Simulation summary

hexagonal EuGe₂ (europium germanide) (space group P6/mmm, no. 191)
functional: DFT-LDA
⟨v_F⟩: 3.230 10⁵ m/s
maximum spin magnetic moment on a single atom: 6.492 Bohr magnetons

trigonal HfC (hafnium carbide) (space group P3m1, no. 156)
functional: r2SCAN+rVV10
electronic density of states near the Fermi level (within about 0.2 eV): 0.337 states/eV per atom